1. Cd2 I1 P1 (P3m1), neutral phosphorus vacancy, 36-atom host supercell, chemical potentials taken from the elemental phases: MACE-MPA-0 (machine-learned potential) energy of formation 0.11 eV
2. rock-salt ScN (Fm-3m), (001) surface, 13.5 Å film: DFT (PBEsol) calculated energy gap 0.00 eV [observed: bulk ScN (Fm-3m): band gap = 0.9 eV]
3. C2 Ge2 Si3 Sn1 (P3m1), neutral germanium vacancy (3-fold site), 32-site supercell: DFT (PBE) average outward breathing displacement of the defect's nearest neighbours -0.576 Å, greatest distance moved by any host atom 0.585 Å
4. (11-20)-oriented As1 Ga1 In2 N2 surface (P3m1), 7.2 Å thick: DFT (PBEsol) ionization potential 4.75 eV
5. Al2 As1 P1 (Pm), neutral phosphorus vacancy (site 1 of 3), 24-site supercell: DFT (PBEsol) calculated largest eigenvalue gap in the neighborhood of the Fermi level 0.280 eV, calculated energy gap between occupied and unoccupied states 0.000 eV
6. As1 Ga4 In2 P2 Sb3 (P1): DFT (r2SCAN) average electron effective mass 0.05 m_0
7. In1 O8 Sc3 Zn2 (Cm), neutral zinc vacancy (site 1 of 2), 28-site supercell: PBE0 calculated largest eigenvalue gap in the neighborhood of the Fermi level 2.528 eV, calculated energy gap between occupied and unoccupied states 2.067 eV, cell spin magnetic moment 2 Bohr magnetons, highest spin magnetic moment among all atomic sites 0.606 Bohr magnetons
8. (100)-oriented Al1 Bi1 Ga1 In1 Sb4 surface (I-4), 6.4 Å thick: HSE03 ionization potential 5.04 eV
9. AlInGaPSb2 (C2221), (110) surface, 17.2 Å film: DFT-LDA ionization potential 4.64 eV
10. Au1 Mg5 (R32), silver-on-gold substitution, substituted fraction x = 1/4: DFT (PBE) (remark: doubtful: it includes the strain energy of another functional's geometry) ΔE$_{sub}$ 0.80 eV
11. Cd1 Cl2 I2 Rb2 (I4/mmm): PET-MAD-S 1.6 (machine-learned potential) G$_{H}$ 7.57 GPa, isotropic Young's modulus in the Voigt–Reuss–Hill (VRH) scheme 19.82 GPa, C11 35.31 GPa, C12 10.04 GPa, C13 8.73 GPa, C33 30.38 GPa
12. B2 KCl (Pm-3m), (110) surface, 15.9 Å film: r2SCAN+D4 ionization potential 5.85 eV [observed: KCl (phase not stated): ionisation energy = 8.6 eV (valence band below vacuum level, electron absorption)]
13. Al1 Cu2 In1 O4 (R-3m), neutral antisite copper on the aluminum sublattice, 32-site supercell: DFT (PBE) (remark: doubtful) cell spin magnetic moment 0.123 Bohr magnetons, highest spin magnetic moment among all atomic sites 0.064 Bohr magnetons
14. (001)-oriented Ba1 Ce1 O3 surface (Pnma), 12.4 Å thick: DFT (PBEsol) E$_{surf}$ 0.87 J/m^2
15. PtPdTe4 (P21/c): SevenNet-l3i5 (machine-learned potential) lowest Γ-point phonon frequency excluding acoustic modes (imaginary reported as negative) 35.16 cm-1
16. Hg1 S1 Se1 Zn1 (R3m), neutral sulfur vacancy, 28-atom host supercell, chemical potentials taken from the elemental phases: SevenNet-0 (machine-learned potential) energy of formation 1.23 eV
17. (010)-oriented N3 Sc2 Y1 surface (Immm), 4.7 Å thick: hybrid DFT (HSE06) ionization potential 3.66 eV
18. orthorhombic BaCl$_{2}$ (Pnma): DFT (PBE) calculated energy gap 5.12 eV
19. (100)-oriented rutile GeO$_{2}$ surface (P4$_{2}$/mnm), 9.0 Å thick: PBEsol+D3(BJ) (remark: doubtful: it includes the strain energy of another functional's geometry) E$_{surf}$ 1.43 J/m^2
20. Ag1 Al2 Ni1 (P2/m): DFT (r2SCAN) average DOS within approximately ±0.4 eV of the Fermi level 0.370 states/eV per atom
21. (11-20)-oriented Al1 Ga1 In1 N3 surface (P3m1), 4.9 Å thick: DFT (PBE) E$_{vac}$ − E$_{CBM}$ 4.41 eV
22. Al1 Hf2 O8 V1 (I-4), neutral oxygen vacancy (next to 1 Al), 24-atom host supercell, chemical potentials taken from the elemental phases: DFT (PBE) energy of formation 4.00 eV
23. As1 Cr1 Ni1 (P-62m), phosphorus-on-arsenic substitution (next to 3 Cr and 6 Ni), substituted fraction x = 1/9: DFT (PBE) average DOS within approximately ±0.4 eV of the Fermi level 0.555 states/eV per atom, electron spin polarization in an energy window around E$_{F}$ 24.55 %, cell spin magnetic moment 26.58 Bohr magnetons, highest spin magnetic moment among all atomic sites 2.773 Bohr magnetons
24. (11-20)-oriented Cu3 Ni1 surface (R-3m), 7.4 Å thick: DFT (r2SCAN) (remark: doubtful: it includes the strain energy of another functional's geometry) E$_{surf}$ 2.10 J/m^2